Calculated properties

formula & symmetry & functional & shear modulus [GPa] & Young's modulus [GPa] \\
\hline
Nb2AlB6 & P6/mmm & r2SCAN+rVV10 & 165 & 406 \\